First-principles data

| Formula | System | Theory | Remark | Result |
|---|---|---|---|---|
| (111) slab in vacuum with 3 cation layers cleaved from bulk cubic ZrO<sub>2</sub> (space group P-43m) | bare, held to its symmetry | r²SCAN+rVV10 | not checked against measurements; keeps its phase only while its symmetry is held | mean bond length of oxygen with 3 cation neighbours on the face of higher vacuum level E<sub>vac</sub> 2.23 angstrom; Bader charge averaged over O atoms bound to 3 cations on the face of higher vacuum level -1.35 e; mean bond length of oxygen with 4 cation neighbours on the face of higher vacuum level E<sub>vac</sub> 2.20 angstrom; Bader charge averaged over O atoms bound to 4 cations on the face of higher vacuum level -1.35 e |
| fragmentation of gaseous Si(OH)<sub>3</sub> into Si(OH)<sub>2</sub> and OH⁻ upon electron capture | - | PBE0-D3(BJ)//ωB97X-D3(BJ) | not checked against measurements | 0 K thermochemical limit for the reaction 1.86 eV |
| otherwise hydrogen-terminated Si(110) surface | band of the rock of SiH3 bonded to Si (mixed with the motion of the slab's own bonds; 2 modes per cell) at the reacting site after the step SiH4(g) → SiH3* + H* (at two bonded surface atoms (bare Si and bare Si)), 1.3 nm² cell | rev-vdW-DF2 | not checked against measurements; the product may have lower forms | integrated IR absorption intensity per cell, polarised along the surface normal 1.1 km/mol |
| 4H-silicon carbide | B interstitial (B<sub>i</sub>), net spin 1 μB at charge +2 and 0 μB at charge +1 | HSE06 | such values missed their lab check | emission FWHM at 0 K for electron capture in charge state +2 0.37 eV; luminescence band width at 0 K for capture of a hole by the defect with charge +1 0.51 eV |
| gaseous NbMe | name: methylniobium | B2GP-PLYP-D3(BJ)//ωB97X-D3(BJ) | not checked against measurements | vertical ionisation energy (VIE) 6.73 eV; adiabatic ionization energy 6.63 eV |
| non-crystalline SiO<sub>2</sub> with 1 mol of OH per 6 mol of Si (simulation cell Si<sub>36</sub>O<sub>75</sub>H<sub>6</sub>) | one CH4 molecule, at one cell's lowest site, centred 3.34 Å from the nearest atom of the undisturbed glass, closest contact H to H 2.57 Å, at rest | r²SCAN+rVV10 | the glass is a bond-switching model | 7th highest harmonic vibrational wavenumber of the guest in the rigid glass 1310 cm⁻¹; 8th highest harmonic vibrational wavenumber of the guest in the rigid glass 1310 cm⁻¹; 9th highest harmonic vibrational wavenumber of the guest in the rigid glass 1300 cm⁻¹; 10th highest harmonic vibrational wavenumber of the guest in the rigid glass 160 cm⁻¹; 11th highest harmonic vibrational wavenumber of the guest in the rigid glass 140 cm⁻¹; 12th highest harmonic vibrational wavenumber of the guest in the rigid glass 100 cm⁻¹ |
| pristine (110) surface of NiAl | reaction MoCl5 → MoCl4* + Cl*, 0.92 nm² cell, gas at 10 Pa | transition-state theory on r²SCAN+rVV10 | this method missed its lab check on sticking probabilities; a higher saddle may lie on the way; an upper limit; no saddle was found | lg(r<sub>net</sub> / s⁻¹) per site, competing pathways excluded, T = 150 °C 4.2; lg(r<sub>net</sub> / s⁻¹) per site, competing pathways excluded, T = 250 °C 4.1; lg(r<sub>net</sub> / s⁻¹) per site, competing pathways excluded, T = 350 °C 4.1; lg(r<sub>net</sub> / s⁻¹) per site, competing pathways excluded, T = 450 °C 4.1 |
| β-Si<sub>3</sub>N<sub>4</sub>(0001) with 6.0 × 10^14 cm⁻² NH<sub>2</sub> and 6.0 × 10^14 cm⁻² NH | etch step (*N)2(*NH)Si(NH2) + HF(g) → (*N)2SiF(NH2)···*NH2 (HF adding across the Si-N back bond (to *NH), with a neighbouring group of the surface as the proton's relay), 1.50 nm² cell | RPBE//r²SCAN+rVV10 | not checked against measurements | reactant adsorption energy before reaction (negative means binding) -0.50 eV; ΔE from the separated reactants to the product 0.87 eV |
| (0001) surface of cobalt with all fcc hollow sites occupied by hydrogen atoms | reaction aniline → NHPh* + H* (by N-H scission), 0.84 nm² cell | RPBE//r²SCAN+rVV10 | r2SCAN+rVV10 missed its lab check on barriers | activation barrier relative to the adsorbed state 2.11 eV; ΔE‡ relative to the separated reactants 2.48 eV |
| dissociative electron capture by gaseous CFClI<sub>2</sub> to give CFI<sub>2</sub>⁻ and atomic chlorine | - | PBE0-D3(BJ)//ωB97X-D3(BJ) | not checked against measurements | 0 K thermochemical limit for the reaction 0.67 eV |
| an isolated pair of neutral Te and Hf atoms | lowest electronic state found, relative to the separate atoms | scalar-relativistic ωB97M-V | not checked against measurements | interaction potential at an internuclear distance of 0.9 Å 451.5 eV; interaction potential at an internuclear distance of 1 Å 289.6 eV |
| a-InGaZnO<sub>4</sub> (low density, 5.24 g/cc) | In atom (with a share of the trapped electrons; neighbours O at 2.13, 2.14 and 2.29 Å; nearest metal In at 2.92 Å; 2.65 Å from the defect) at interstitial H (charge -1; as a hydroxyl; nearest metals Zn at 2.4 Å, Ga at 2.6 Å, In at 2.6 Å, In at 2.7 Å and Ga at 2.9 Å) | HSE06 on r²SCAN geometries | such values missed their lab check, which had only other elements; a learned potential made the glass; metals trap two of the electrons, and in HSE06 such forms are almost never as stable as charge +1 | C_Q (e²qQ/h) of ¹¹⁵In 497 MHz; quadrupolar asymmetry parameter η<sub>Q</sub> 0.45 |